First-principles data

formula; space group; case; method; remark; vacuum work function [eV]; experiment
WGe2; I4/mmm, tetragonal; (001) face, 4.1 Å film; DFT-PBEsol; -; 4.58; -
Hg3Li; P63/mmc, hexagonal; (0001) face, 4.7 Å film; DFT (LDA); -; 4.24; -
TiSi; Cmmm, orthorhombic; (010) face, 4.1 Å film; PW91; -; 3.65; -
BiMn; P63/mmc, hexagonal; (11-20) face, 4.3 Å film; DFT-PBE; -; 4.18; -
LuAuSn; F-43m; (110) surface, 7.1 Å film; DFT-PBE; -; 4.20; -
Al4Mg; P-1, triclinic; (010) face, 14.1 Å film; DFT-PBEsol; -; 4.03; -
Lu2PBi; R-3m, rhombohedral; (11-20) face, 6.0 Å film; DFT-PBEsol; -; 4.07; -
PtSe2; -; Bi substituting for Pt in a sheet, 8.33% Bi; DFT (LDA); -; 5.23; -
Hf3CN2; C2/m, monoclinic; (100) face, 14.6 Å film; DFT-PBE; -; 3.38; -
CaSi; -; (100)-oriented film, about 11 Å thick, with Ba for the outermost Ca; DFT-PBEsol; -; 2.75; -
Pd2PtCo3O6; C2/m; (100) surface, 4.9 Å film; DFT-r2SCAN; -; 4.95; -
CuSn; -; (10-10)-oriented film, about 7 Å thick; DFT-PBEsol; -; 4.26; -
rock-salt InN; Fm-3m; (001) surface, 16.3 Å film; DFT-PBE; doubtful; 4.21; -
ordered W0.5Mo0.5; Cmmm, orthorhombic; (010) face, 6.7 Å film; DFT-PBE; -; 4.78; -
face-centered tetragonal In; -; (100) face, 5.0 Å film; rev-vdW-DF2; -; 4.16; In (I4/mmm): work function 4.2 eV (clean surface in vacuum)
GeSb2Te4; R3m, rhombohedral; nanosheet, 2 layers; DFT (LDA); doubtful; 4.43; -
B20 PtAl; P213; (001) surface, 7.4 Å film; DFT-PBEsol; -; 4.54; -
SrCa; P4/mmm; (101) surface, 13.4 Å film; DFT-HSE06; -; 2.72; -
Al2Cu3; C2/m, monoclinic; (100) face, 7.1 Å film; DFT-PBEsol; -; 4.46; -
Ta2Nb4C3; C2/m; (110) surface, 11.9 Å film; DFT (LDA); -; 3.89; -
GeSi2C2Sn; I-4m2; (100) surface, 5.2 Å film; DFT-PBEsol; doubtful: the cells may differ in a second way, such as a distortion that only some of them made, so their differences needn't come from the stated change; 4.99; -
LiMoC2; R-3m; (11-20) surface, 7.7 Å film; DFT-PBEsol; -; 4.77; -
VNbN2; P-6m2, hexagonal; (11-20) face, 7.2 Å film; DFT-PBE; -; 4.04; -
CoSO; P3m1, trigonal; nanosheet, 1 layer; DFT (LDA); doubtful; 5.32; -